Formula	Space group	Theory	Result
NpV₂O₆	#12	r2SCAN+U	cell volume per atom 11.8 A^3/atom
La₄CoPt	#15	r2SCAN	average interband ε₂ between 800 and 2500 nm 36
triclinic WO₃	-	r2SCAN	average net Bader charge per W atom 3.18 e; average net Bader charge per O atom -1.06 e
CaNbO₄	#2	r2SCAN	bulk modulus B 98 GPa
ZnO	R3m	r2SCAN shifted to the HSE06 gap	calculated absorption edge offset above Eg 0.01 eV; direct absorption onset at α = 10 μm⁻¹ 3.11 eV; direct optical absorption coefficient α at λ = 589 nm 0.00 per μm; ideal PCE at 0.5 μm absorber thickness (direct transitions only) 12.9 %
C20H40CoN4O12	P-1	r2SCAN+rVV10	enthalpy of formation -0.47 eV per atom
CrTh2N3	Immm	r2SCAN	second-order elastic constant C11 305 GPa; second-order elastic constant C12 95.7 GPa; second-order elastic constant C13 124 GPa; second-order elastic constant C22 405 GPa; second-order elastic constant C23 127 GPa; second-order elastic constant C33 401 GPa
IrSn2	Fm-3m	r2SCAN	real relative permittivity (n² − k²) at 633 nm -2.5; ε″(633 nm) 11